Q: What does MACE-MPA-0 (machine-learned potential) give for Ta2Au3 (P4/nmm) (remark: doubtful: the cell is unstable against strain in DFT)?
A: The C11 is 218.4 GPa, the C12 is 240.9 GPa, the C13 is 183.8 GPa, the C33 is 297.1 GPa and the C44 is 71.13 GPa.

Q: What does r2SCAN meta-GGA give for zinc-blende CdSe (-3% uniaxial deformation along [110]) (remark: without LO-TO splitting)?
A: The highest phonon wavenumber at q = 0 (without LO–TO splitting) is 169 cm-1.
In the lab, unstrained CdSe (zincblende, F-43m) shows a zone-centre TO phonon of 169 cm⁻¹ (300 K).

Task: estimate the PET-OMat-S (machine-learned potential) result for tetragonal Al2Co3Zr (P4/mmm).
Answer: mean atomic volume 13.1 A^3/atom

Q: What does PBEsol+U give for orthorhombic CdMg2Te4Zn (Pmm2)?
A: The mean atomic volume is 32.0 A^3/atom.

Q: What does rVV10 give for Hf2TiS2Se4 (C2/m)?
A: The bulk modulus K is 37 GPa.

Q: What does r2SCAN meta-GGA give for orthorhombic GeO2 (Ima2) (+2% uniaxial deformation along [100])?
A: The energy difference ΔE with respect to the unstrained lattice is 1.238 meV atom⁻¹ and the σ (uniaxial, tension positive) is 1.103 GPa.

Task: estimate the r2SCAN+rVV10 result for monoclinic MnO6Ta2 (C2/m) (using the MnV2O6 cell parameters).
Answer: largest single-site spin moment (m_max) 4.189 μ_B

Task: estimate the GGA-PBEsol result for 2H-CuO2Y (P63/mmc) (remark: doubtful: two programs disagree under PBEsol).
Answer: extinction coefficient κ (λ = 193 nm) 0.736